{"compound": "a shorted capacitor of tetragonal (P4mm) PbTiO3 (001) between Pt(001) electrodes", "system": "17 cation planes thick, ending in PbO, fcc Pt strained to fit the film, abrupt single-domain model, with Ca in place of all the outermost cations at its top interface, polarized toward the top interface", "method": "PBEsol on r2SCAN+rVV10 geometries", "remark": "the same calculation in HSE06 missed its lab check; carriers spilled into the film in r2SCAN+rVV10, so barriers and fields reflect a pinned band edge, not the interface", "electron injection barrier at the electrode from which the polarization points away [eV]": 0.88, "E_C − E_F at the interface that the polarisation points towards [eV]": -0.36, "hole barrier height for polarization directed away from the interface [eV]": 0.73, "hole barrier height for polarization directed toward the interface [eV]": 1.96}
{"compound": "bare Ru(0001) surface", "system": "reaction [C2H3O2]* + HfI4 → I* + [C2H3O2]HfI3* at a full inhibitor layer of acetic acid (bound by AcOH → C2H3O2* + ½ H2; 7.6 per nm²), 1.57 nm² of surface per supercell", "method": "r2SCAN+rVV10", "remark": "not checked against measurements", "E_TS relative to the separated reactants [eV]": 1.25, "E_a from the adsorbed state [eV]": 1.73}
{"compound": "InGaZnO4", "space_group": "P2/m", "system": "N on O's site, Ga and Zn ordered in rows, charge -1, on the O site with 2 Ga at 1.90 Å and 2 Zn at 1.99 to 2.34 Å, atom: O with 2 Ga at 1.83 to 2.35 Å and 2 Zn at 1.93 to 2.01 Å, 2.8 Å from the defect", "method": "DFT-r2SCAN", "net Bader charge on O in the ground state [e]": -1.32, "change in O Bader charge relative to the perfect crystal [e]": -0.02}
{"compound": "rupture of the Ge–H bond in GeH(GeH3)2-H (a cluster representing germanium) on reaction with OH⁻ in aqueous medium", "system": "reactants plus 4 explicit H2O, etchant conc. 1 M, direct non-adduct route", "method": "B3LYP-D4/C-PCM", "remark": "this method missed its lab check; ωB97M-V's barriers for Ge and SiGe are far above those from measured etch rates", "Gibbs free energy increase at 25 °C between the two points that define the ωB97M-V barrier [kJ/mol]": 124.1}
{"compound": "α-cristobalite SiO2(101) with 4.9 single silanols per nm²", "system": "C atom (in C13H17Hf; bonded to 3 H and C; one of 2 alike) of the adsorbed product of the step O-H* + Hf(MeCp)2Me(OMe) → O-Hf(MeCp)2Me* + MeOH, coverage 0.61 per nm²", "method": "HSE06 ΔSCF on r2SCAN+rVV10 geometries", "remark": "its lab check passed, but had no case like this; the product may have lower forms", "C 1s XPS peak position on a binding-energy scale zeroed at the adsorbate-free surface's vacuum level and calibrated with one measured line [eV]": 290.20}
{"compound": "Cu", "space_group": "Fm-3m", "system": "Ru migration by the vacancy mechanism, path: the lowest for long-range travel, on Cu's site, paired with a vacancy of Cu", "method": "DFT-PBEsol", "remark": "a rival form or path lies close; this method missed its lab check", "minimum eigenvalue of ΔP_ij = P_ij(saddle) − ⟨P_ij(ground state)⟩, averaged over orientations, P being the elastic dipole tensor (positive for expansion) [eV]": -5.3, "middle principal value of the elastic dipole difference between the transition state and the orientational average of the ground state, positive for expansion [eV]": 0.1, "largest principal value of the saddle-point elastic dipole tensor relative to the orientationally averaged ground-state dipole tensor (positive for lattice expansion) [eV]": 5.4}
{"compound": "the reaction NH3* + O* → NH2* + OH* on Co/Si-terminated CoSi(100)", "method": "harmonic transition-state theory on RPBE//rev-vdW-DF2", "remark": "a lower minimum lies just before the saddle", "log10 k_fwd (s⁻¹ per site, unit coverages) at 200 °C": 6.5, "log10 k_fwd (s⁻¹ per site, unit coverages) at 300 °C": 7.6, "log10 k_fwd (s⁻¹ per site, unit coverages) at 400 °C": 8.4}
{"compound": "hydrogenated amorphous silicon carbon nitride (SiCN:H) with 39 at.% H (model composition Si36N22C28H54)", "system": "one NH3 molecule, in the limiting constriction of one cell, whose centre lies 1.9 Å from the nearest atom of the undistorted network, shortest contact 2.02 Å for N···H", "method": "PBE0-D3(BJ) on r2SCAN+rVV10 geometries", "remark": "not checked against measurements; the glass is a bond-switching model", "gas permeation barrier, taken as the maximum insertion energy along the easiest path through the glass with respect to the free gas [eV]": 0.17, "diffusion barrier (highest point on the lowest-barrier path through the glass, relative to the lowest-energy site) [eV]": 0.77}